C7H6BNO3 (P21/c) was studied in r²SCAN+rVV10, where its theoretical band gap equals 3.5 eV.